{"compound": "RuZrNbN₂", "space_group": "R3m, #160", "method": "PET-OMat-S (machine-learned potential)", "shear modulus (VRH average) [GPa]": 73.22, "isotropic Young's modulus in the Voigt–Reuss–Hill (VRH) scheme [GPa]": 199.2, "C11 [GPa]": 351.7, "C12 [GPa]": 193.5, "C13 [GPa]": 170.0, "C33 [GPa]": 369.8}
{"compound": "LaAu4Al3", "space_group": "P4/mmm", "system": "on the lattice of LaAu4Ga3", "method": "r²SCAN", "shear modulus (VRH average) [GPa]": 26.58, "isotropic Young's modulus in the Voigt–Reuss–Hill (VRH) scheme [GPa]": 73.25, "C11 [GPa]": 142.4, "C12 [GPa]": 53.44, "C13 [GPa]": 90.36, "C33 [GPa]": 167.8}